{"formula": "In2IrY", "sg": "Cmcm", "xc": "DFT (r2SCAN)", "field gradient Vzz (Ir) [×10²¹ V/m²]": -6.45, "field gradient's asymmetry (Ir)": 0.73, "quadrupole coupling size (Ir) [MHz]": 127, "highest NQR line (Ir) [MHz]": 69.0}
{"formula": "CIrPtY2", "sg": "P4/mmm", "xc": "DFT (r2SCAN)", "field gradient Vzz (Ir) [×10²¹ V/m²]": -78.2, "field gradient's asymmetry (Ir)": 0.00, "quadrupole coupling size (Ir) [MHz]": 1542, "highest NQR line (Ir) [MHz]": 771}
{"formula": "Pd4PtAu5", "sg": "P-1", "xc": "DFT (r2SCAN)", "field gradient Vzz (Pt) [×10²¹ V/m²]": 2.20, "field gradient's asymmetry (Pt)": 0.83}
{"formula": "Fe3Pt2Rh3", "sg": "Pmmm", "xc": "DFT (r2SCAN)", "field gradient Vzz (Pt) [×10²¹ V/m²]": -5.39, "field gradient's asymmetry (Pt)": 0.70}
{"formula": "AuPd5Zr6", "sg": "C2/m", "xc": "DFT (r2SCAN)", "field gradient Vzz (Au) [×10²¹ V/m²]": -11.5, "field gradient's asymmetry (Au)": 0.27, "quadrupole coupling size (Au) [MHz]": 153, "highest NQR line (Au) [MHz]": 77.3}
{"formula": "cubic Laves phase Ir2Tm", "xc": "DFT (r2SCAN)", "field gradient Vzz (Ir) [×10²¹ V/m²]": -22.3, "field gradient's asymmetry (Ir)": 0.00, "quadrupole coupling size (Ir) [MHz]": 440, "highest NQR line (Ir) [MHz]": 220}
{"formula": "AuBr2CsI2", "sg": "P21/c", "xc": "r²SCAN+rVV10", "field gradient Vzz (Au) [×10²¹ V/m²]": 7.75, "field gradient's asymmetry (Au)": 0.30}
{"formula": "V12AuGe3", "sg": "Pmmm", "xc": "DFT (r2SCAN)", "field gradient Vzz (Au) [×10²¹ V/m²]": -3.66, "field gradient's asymmetry (Au)": 0.43, "quadrupole coupling size (Au) [MHz]": 48.4, "highest NQR line (Au) [MHz]": 24.9}
{"formula": "Y3Ir2Ge4", "sg": "C2/m", "xc": "DFT (r2SCAN)", "field gradient Vzz (Ir) [×10²¹ V/m²]": 13.4, "field gradient's asymmetry (Ir)": 0.55, "quadrupole coupling size (Ir) [MHz]": 265, "highest NQR line (Ir) [MHz]": 139}
{"formula": "LiAuCm4O8", "sg": "Cmmm", "xc": "DFT (r2SCAN)", "field gradient Vzz (Au) [×10²¹ V/m²]": 24.4, "field gradient's asymmetry (Au)": 0.00}
{"formula": "AgGa4IrY2", "sg": "Amm2", "xc": "DFT (r2SCAN)", "field gradient Vzz (Ir) [×10²¹ V/m²]": 12.2, "field gradient's asymmetry (Ir)": 0.57, "quadrupole coupling size (Ir) [MHz]": 240, "highest NQR line (Ir) [MHz]": 126}
{"formula": "Al7AuLa2", "sg": "P-4m2", "xc": "DFT (r2SCAN)", "field gradient Vzz (Au) [×10²¹ V/m²]": -13.4, "field gradient's asymmetry (Au)": 0.00}